Simulation summary

HCHO* dissociation to HCO* + H* on CH2CHCH2/Mo(110) with 2.7 CH2CHCH2 species/nm² (1.12 nm² cell) was studied in harmonic transition-state theory on optB88-vdW//rev-vdW-DF2 (remark: the same calculation in rev-vdW-DF2 missed its lab check on clean surfaces' barriers; any barrier to entering the layer is left out), where its log10 of the reactive sticking probability at 300 °C, assuming no blocking by the layer equals 0.0.
Within harmonic transition-state theory on RPBE//rev-vdW-DF2, HCOOH* decomposition to HCOO* and H* on the (111) face of iridium carrying 3.1 acetylacetonate groups per square nanometer (1.61 nm² cell, acac: acetylacetonate) (remark: the layer has a lower arrangement that the search missed; counts from the reactant's rearranged layer; the top may be too high, as its layer is in a higher form than the reactant's; the search may have missed a lower arrangement of the layer; any barrier to entering the layer is left out) is found to have a log10 of the reactive sticking probability at 300 °C, assuming no blocking by the layer of -18.5.
the reaction Ru(EtCp)(dmpd)* → Ru(dmpd)* + (EtCp)* on Ru(10-15) precovered with 11.8 H per nm² (1.69 nm² cell, dmpd: 2,4-dimethylpentadienyl) was studied in harmonic transition-state theory on RPBE//rev-vdW-DF2 (remark: the barrier may be far too high, as the path may not begin at the reactant's lowest pose; DFT didn't follow the whole path; may be too fast, as any rise to the separated fragments isn't counted), where its log10 of the reactive sticking probability at 300 °C, assuming no blocking by the layer equals -22.8.
O2* dissociation to 2 O* on CO/Rh(111) at a coverage of 9.9 CO/nm² (1.01 nm² cell) was studied in harmonic transition-state theory on optB88-vdW//rev-vdW-DF2 (remark: the same calculation in rev-vdW-DF2 missed its lab check on clean surfaces' barriers; any barrier to entering the layer is left out), where its log10 of the reactive sticking probability at 300 °C, assuming no blocking by the layer equals 0.0.